Calculations on a defect pair of As replacing Si and vanadium replacing Si in 4H-SiC (space group P63mc) (4H polytype, charge +1, spin 1/2, on the hexagonal site of Si and the quasi-cubic site of Si, about Cs symmetry, nucleus: C with 2 Si at 1.90 Å, 1 As at 1.91 Å and 1 V at 2.02 Å, 2.02 Å from the atom with the most spin) with HSE06 yield a principal ¹³C hyperfine value (smallest in size) of -19.8 MHz, a principal ¹³C hyperfine value (middle in size) of -21.4 MHz, a principal ¹³C hyperfine value (largest in size) of -22.3 MHz and a core-polarization part of the isotropic ¹³C hyperfine coupling of 3.55 MHz.